Computed values

Compound; Symmetry; Theory; Result
HfTeS4; P2/m, #10; r2SCAN+rVV10; "⟨q_Bader⟩(Hf) 2.23 e; ⟨q_Bader⟩(Te) 1.31 e; ⟨q_Bader⟩(S) -0.88 e"
MnK3Cs3Cl8; R-3m, #166; r2SCAN+U+rVV10; "⟨q_Bader⟩(Cs) 0.86 e; ⟨q_Bader⟩(K) 0.86 e; ⟨q_Bader⟩(Mn) 1.47 e; ⟨q_Bader⟩(Cl) -0.83 e"
Rh4Nd3Ge13; Pm-3n, #223; r2SCAN; "⟨q_Bader⟩(Nd) 1.57 e; ⟨q_Bader⟩(Rh) -0.81 e; ⟨q_Bader⟩(Ge) -0.11 e"
3R-silver cobalt oxide; -; r2SCAN+U; "⟨q_Bader⟩(Ag) 0.52 e; ⟨q_Bader⟩(Co) 1.51 e; ⟨q_Bader⟩(O) -1.02 e"
Zn4Cu5Pd; C2/m, #12; r2SCAN; "⟨q_Bader⟩(Pd) -0.56 e; ⟨q_Bader⟩(Cu) -0.07 e; ⟨q_Bader⟩(Zn) 0.23 e"
GaAgK2F6; Fm-3m, #225; r2SCAN; "⟨q_Bader⟩(K) 0.91 e; ⟨q_Bader⟩(Ag) 0.80 e; ⟨q_Bader⟩(Ga) 2.18 e; ⟨q_Bader⟩(F) -0.80 e"
vanadium(II) bromide (VBr2); P-3m1, #164; r2SCAN+U+rVV10; "⟨q_Bader⟩(V) 1.34 e; ⟨q_Bader⟩(Br) -0.67 e"
V2GeC; P63/mmc, #194; r2SCAN; "⟨q_Bader⟩(V) 1.28 e; ⟨q_Bader⟩(Ge) -0.79 e; ⟨q_Bader⟩(C) -1.78 e"
monoclinic silver dimolybdate; -; r2SCAN; "⟨q_Bader⟩(Ag) 0.81 e; ⟨q_Bader⟩(Mo) 2.75 e; ⟨q_Bader⟩(O) -1.02 e"
MoW2Se6; P3m1, #156; r2SCAN+rVV10; "⟨q_Bader⟩(W) 1.17 e; ⟨q_Bader⟩(Mo) 1.06 e; ⟨q_Bader⟩(Se) -0.57 e"
AmCuOTe; P4/nmm, #129; r2SCAN; "⟨q_Bader⟩(Cu) 0.24 e; ⟨q_Bader⟩(Am) 1.86 e; ⟨q_Bader⟩(O) -1.31 e; ⟨q_Bader⟩(Te) -0.78 e"
Cu3CaS3; R-3, #148; r2SCAN; "⟨q_Bader⟩(Ca) 1.48 e; ⟨q_Bader⟩(Cu) 0.54 e; ⟨q_Bader⟩(S) -1.03 e"
AlPtNiMn; F-43m, #216; r2SCAN; "⟨q_Bader⟩(Mn) 0.85 e; ⟨q_Bader⟩(Ni) -0.52 e; ⟨q_Bader⟩(Pt) -2.29 e; ⟨q_Bader⟩(Al) 1.96 e"
TlMo6Se8; R-3; r2SCAN; "⟨q_Bader⟩(Tl) 0.65 e; ⟨q_Bader⟩(Mo) 0.87 e; ⟨q_Bader⟩(Se) -0.73 e"
Ir4MnLa2P3; P-4m2, #115; r2SCAN; "⟨q_Bader⟩(La) 1.59 e; ⟨q_Bader⟩(Mn) 0.73 e; ⟨q_Bader⟩(Ir) -0.75 e; ⟨q_Bader⟩(P) -0.30 e"
Ru3CoY2Si4; P-4m2, #115; r2SCAN; "⟨q_Bader⟩(Y) 1.79 e; ⟨q_Bader⟩(Co) -0.48 e; ⟨q_Bader⟩(Ru) -1.24 e; ⟨q_Bader⟩(Si) 0.15 e"